r²SCAN ΔSCF on r²SCAN+rVV10 geometries gives a C atom (in C7H8OSi; bonded to 3 H and O) of the adsorbed product of the step O-H* + O-SiPh(OMe)2* → (O)2SiPh(OMe)* + MeOH (earlier: SiPh(OMe)3 binds at O-H and loses OMe as MeOH) on amorphous SiO2 with 4.1 OH per nm² (coverage 0.69 per nm²) (remark: its lab check passed, but had no case like this; one small patch, and a learned potential made the glass; the surface is metastable, as it has a lower form; the product may have lower forms) a core-level C 1s binding energy (from the vacuum level of the adsorbate-free surface, calibrated to one measured line) of 292.32 eV.